| Crystal | Space group | Theory | Result |
|---|---|---|---|
| orthorhombic Tl2Ca4O9C | Imm2, no. 44 | r2SCAN meta-GGA | dNN(C–O) 1.28 Å; dNN(Tl–O) 2.11 Å; dNN(Ca–O) 2.32 Å |
| Li3Ni4FeO8 | P-1 | r2SCAN+U | dNN(Ni–O) 1.90 Å; dNN(Fe–O) 2.00 Å; dNN(Li–O) 2.01 Å |
| monoclinic KS2AtO8 | C2/m, no. 12 | r2SCAN meta-GGA | dNN(S–O) 1.44 Å; dNN(At–O) 2.22 Å; dNN(K–O) 2.69 Å |
| Na2ScSbS4 | Imma | r2SCAN meta-GGA | dNN(Sc–S) 2.62 Å; dNN(Sb–S) 2.73 Å; dNN(Na–S) 2.81 Å |
| hexagonal Sc4GeC2S | P-6m2, no. 187 | r2SCAN meta-GGA | dNN(Sc–C) 2.30 Å; dNN(Sc–S) 2.64 Å; dNN(Sc–Ge) 2.98 Å |
| tetragonal NiCo2Nb | P4/mmm, no. 123 | r2SCAN meta-GGA | dNN(Co–Ni) 2.55 Å; dNN(Nb–Co) 2.55 Å |
| orthorhombic Pd3La3Ge | Imm2, no. 44 | r2SCAN meta-GGA | dNN(Pd–Ge) 2.49 Å; dNN(Pd–Pd) 2.76 Å; dNN(La–Pd) 3.03 Å; dNN(La–Ge) 3.07 Å |
| tetragonal ordered LaMg0.5Zn0.5 | P4/mmm, no. 123 | r2SCAN meta-GGA | dNN(La–Mg) 3.34 Å; dNN(La–Zn) 3.34 Å |
| rhombohedral Pd9CaSr2 | R-3m, no. 166 | r2SCAN meta-GGA | dNN(Pd–Pd) 2.70 Å; dNN(Sr–Pd) 3.11 Å; dNN(Ca–Pd) 3.12 Å |
| trigonal AlCo3Fe5Nb3 | P3m1, no. 156 | r2SCAN meta-GGA | dNN(Co–Co) 2.33 Å; dNN(Fe–Co) 2.35 Å; dNN(Fe–Fe) 2.40 Å; dNN(Co–Al) 2.73 Å; dNN(Nb–Fe) 2.77 Å; dNN(Nb–Co) 2.81 Å |
| C30H16N4 | P-1 | r2SCAN+rVV10 | dNN(C–H) 1.08 Å; dNN(C–N) 1.16 Å; dNN(C–C) 1.35 Å |
| tetragonal Al2CuY6 | P42/mnm, no. 136 | r2SCAN meta-GGA | dNN(Y–Cu) 2.96 Å; dNN(Y–Al) 3.13 Å |
| rhombohedral Sc2PTe2 | R-3m, no. 166 | r2SCAN+rVV10 | dNN(Sc–P) 2.66 Å; dNN(Sc–Te) 2.90 Å |
| monoclinic Pb3Te2I2 | C2/m, no. 12 | r2SCAN+rVV10 | dNN(Pb–Te) 3.09 Å; dNN(Pb–I) 3.23 Å |
| AuBiSb | C2 | r2SCAN+rVV10 | dNN(Au–Sb) 2.71 Å; dNN(Au–Bi) 2.84 Å |
| monoclinic C12H9BrO | Cc, no. 9 | r2SCAN+rVV10 | dNN(C–H) 1.08 Å; dNN(C–O) 1.37 Å; dNN(C–C) 1.39 Å; dNN(C–Br) 1.90 Å |
| monoclinic UBaI6 | Cc, no. 9 | r2SCAN+rVV10 | dNN(U–I) 2.98 Å; dNN(Ba–I) 3.39 Å |
| Mg2Rh3Si | Cmmm | r2SCAN meta-GGA | dNN(Rh–Si) 2.49 Å; dNN(Mg–Rh) 2.57 Å |
| tetragonal Ga4AuPd3Ba2 | P-4m2, no. 115 | r2SCAN meta-GGA | dNN(Au–Ga) 2.61 Å; dNN(Pd–Ga) 2.61 Å; dNN(Ba–Pd) 3.45 Å |
| triclinic TcAg2TlCl8 | P-1, no. 2 | r2SCAN+rVV10 | dNN(Tc–Cl) 2.35 Å; dNN(Ag–Cl) 2.52 Å; dNN(Tl–Cl) 2.73 Å |
| monoclinic Cu3TlS2 | C2/m, no. 12 | r2SCAN meta-GGA | dNN(Cu–S) 2.22 Å; dNN(Tl–S) 3.24 Å |
| triclinic C14H18Cl2N6O6Pd | P-1, no. 2 | r2SCAN+rVV10 | dNN(C–H) 1.08 Å; dNN(C–O) 1.23 Å; dNN(C–N) 1.28 Å; dNN(O–N) 1.35 Å; dNN(Pd–N) 2.01 Å; dNN(Pd–Cl) 2.31 Å |
| Sc4RhSb | P21/m | r2SCAN meta-GGA | dNN(Sc–Rh) 2.66 Å; dNN(Sc–Sb) 2.95 Å |
| trigonal SnKCsF6 | P312, no. 149 | r2SCAN meta-GGA | dNN(Sn–F) 1.98 Å; dNN(K–F) 2.63 Å; dNN(Cs–F) 3.03 Å |